crystal & symmetry & system & theory & remark & result \\
\hline
CoNi$_3$Pt$_3$ & No. 44 & constrained to the CoAu$_3$Ni$_3$ lattice & HISS & - & density of states within about 0.2 eV of the Fermi energy 0.290 states/eV per atom; spin polarisation in the vicinity of the Fermi level -21.63 %; highest spin magnetic moment among all atomic sites 2.479 μB \\
NbRh$_2$Zn & No. 139 & +3.6% [001]/[110] shear strain & DFT (LDA) & - & density of states within about 0.2 eV of the Fermi energy 0.383 states/eV per atom; Fermi-surface average of v$_F$ 5.459 10⁵ m/s \\
Mo$_3$Ti$_2$ & No. 166 & constrained to the V$_2$Mo$_3$ lattice & DFT (LDA) & - & density of states within about 0.2 eV of the Fermi energy 0.825 states/eV per atom \\
TaMo2C2 & R-3m & - & LDA (VWN) & - & density of states within about 0.2 eV of the Fermi energy 0.486 states/eV per atom \\
LiNiY & No. 51 & constrained to the YNiCu lattice & DFT-PBEsol & - & density of states within about 0.2 eV of the Fermi energy 0.697 states/eV per atom \\
Al$_3$GeIrSnY$_3$ & No. 174 & uniaxial ε_[11-20] = +1.5%, ε$_⊥$ = 0 & SOGGA & - & density of states within about 0.2 eV of the Fermi energy 0.270 states/eV per atom \\
GaMg$_3$Sn$_4$ & No. 47 & - & DFT-PBEsol & - & density of states within about 0.2 eV of the Fermi energy 0.437 states/eV per atom \\
Ag$_2$InSb & No. 123 & - & DFT (r2SCAN) & - & density of states within about 0.2 eV of the Fermi energy 0.428 states/eV per atom; Fermi-surface average of v$_F$ 9.135 10⁵ m/s \\
CoMn$_3$ & No. 129 & - & DFT (LDA) & - & density of states within about 0.2 eV of the Fermi energy 1.374 states/eV per atom \\
N$_2$NiOPb$_3$ & No. 123 & - & DFT (r2SCAN) & - & density of states within about 0.2 eV of the Fermi energy 0.425 states/eV per atom; spin polarisation in the vicinity of the Fermi level -44.40 %; highest spin magnetic moment among all atomic sites 0.780 μB \\
AgCu$_4$NiSn$_2$ & No. 25 & - & MS1 & - & density of states within about 0.2 eV of the Fermi energy 0.355 states/eV per atom \\
InMn$_3$Pd$_4$ & No. 139 & at 4 GPa & DFT-PBEsol & not the ground state & density of states within about 0.2 eV of the Fermi energy 0.477 states/eV per atom; spin polarisation in the vicinity of the Fermi level -34.21 %; highest spin magnetic moment among all atomic sites 3.830 μB; magnetocrystalline anisotropy energy (positive for an easy axis) -0.078 meV/atom; MAE per unit volume (positive for easy-axis anisotropy) -0.852 MJ/m³; orbital magnetic moment μ$_L$ of the most magnetic species 0.012 μB \\
indium(I) oxide (In$_2$O) & No. 166 & - & r²SCAN+D3(BJ) & - & density of states within about 0.2 eV of the Fermi energy 0.190 states/eV per atom \\
Ag5Al2 & I4/mmm & at 5 GPa & optB88-vdW & - & density of states within about 0.2 eV of the Fermi energy 0.229 states/eV per atom \\
AgAl$_4$IrSc$_2$ & No. 38 & (010) biaxial strain, ε = -1% & DFT-PBEsol & - & density of states within about 0.2 eV of the Fermi energy 0.462 states/eV per atom; E$_{strain}$ 2.109 meV/atom; average in-plane stress (σ$_{xx}$ + σ$_{yy}$)/2 (tensile > 0) -1.864 GPa \\
In$_3$P$_2$Sb & No. 139 & at 1 GPa & hybrid DFT (HSE06) & - & density of states within about 0.2 eV of the Fermi energy 0.389 states/eV per atom \\